Calculated properties

Task: estimate the r2SCAN+rVV10 result for Mg2ZnAs2 [P3m1].
Answer: energy of the next band above the CBM at the same k-point, relative to the CBM 1.38 eV, minimum VB1–VB2 splitting over states near the VBM 0.02 eV, hole effective mass in the lightest direction 0.18 m_0, largest principal effective mass of holes 1.30 m_0, energy separation between the VBM and the opposite-spin valence band edge 0.00 eV and splitting between the top two valence bands at the VBM 0.11 eV

Task: estimate the r2SCAN+rVV10 result for LaLuO2 [R-3m].
Answer: net spin moment 0.00 Bohr magnetons per atom